Simulation summary

Within r2SCAN+rVV10, the etch step (*Si)2(*SiCl)SiCl + HCl(g) → (*Si)(*SiCl)SiCl2 + *SiH (HCl breaking the Si-Si back bond) on Cl-terminated Si(100)-(2×1), one Cl per dimer atom (lateral cell area of 1.18 nm²) (remark: this method missed its lab check on barriers) is found to have an activation barrier (from the adsorbed state) of 1.65 eV, a transition-state energy (relative to the separated reactants) of 1.49 eV, a reverse barrier of 1.36 eV and an overall barrier (largest rise from any state to a later one) of 1.65 eV.

Within RPBE//r2SCAN+rVV10, the reaction H* + H* → H2(g) (recombinative desorption) at the two atoms of one dimer (Si-H and Si-H) on H-covered Ge(001)-2×1, with its top layer of Si (2.56 nm² cell) (remark: r2SCAN+rVV10 missed its lab check on barriers) is found to have an activation barrier of 2.44 eV and a reverse barrier (from the adsorbed products) of 0.69 eV.

Within optB88-vdW//r2SCAN+rVV10, the reaction O-H* + RuO4 → O* and (RuO4·H)* on O-terminated TiN(111) with 1 ML O on the sites of the next N layer and H on 1/3 of the O atoms (lateral cell area: 0.93 nm²) (remark: r2SCAN+rVV10 missed its lab check on barriers; includes a rearrangement of the surface) is found to have an activation barrier (from the adsorbed state) of 0.09 eV.

The reaction O-H* + WF6 → O-WF5* + HF (first ligand exchange) on α-Al₂O₃(0001), hydroxylated, 15.3 bridging OH groups/nm² (1.37 nm² slab cell) was studied in RPBE//r2SCAN+rVV10 (remark: r2SCAN+rVV10 missed its lab check on barriers), where its activation barrier (from an intermediate) equals 0.09 eV, its transition-state energy (relative to the separated reactants) equals 0.83 eV, its reverse barrier (from an intermediate) equals 0.63 eV and its overall barrier (largest rise from any state to a later one, desorption included) equals 0.83 eV.